Calculated properties

Y2(SO4)3 (space group Pbcn); r2SCAN; energy above hull: 0.0 meV/atom; cohesive energy: 5.33 eV/atom; density: 2.80 g/cm³; vs experimental value: Y2(SO4)3 (phase not stated): density 2.61 g/cm³
Rb2LiSbS4 (space group Fddd); HSE06; calculated band gap: 3.07 eV
Ba5YS6 (space group C2/m); r2SCAN+rVV10; plasma frequency: 2.34 eV; rms Fermi velocity: 5.36 ×10⁵ m/s; resistivity times mean free path: 49.7 ×10⁻¹⁶ Ω m²; lowest plasma frequency: 2.10 eV; highest plasma frequency: 2.72 eV; resistivity times mean free path along best axis: 38.3 ×10⁻¹⁶ Ω m²
PtGe3P2 (space group P1); r2SCAN; volume: 18.6 Å³/atom
TiNi12Zn3 (space group P4/mmm); r2SCAN; field gradient Vzz (Ti): 0.03 ×10²¹ V/m²
ordered ZnIn1.5Ga3.5 (space group P2/m); r2SCAN; mean Bader basin volume (Zn): 16.6 Å³; mean Bader basin volume (In): 23.7 Å³; mean Bader basin volume (Ga): 19.9 Å³
TiZnGaAl (space group Pmmm); r2SCAN; mean interband ε2 from 800 to 2500 nm: 13
Sc2TiAlN (space group P4/mmm); r2SCAN; resistivity times mean free path along worst axis: 20.3 ×10⁻¹⁶ Ω m²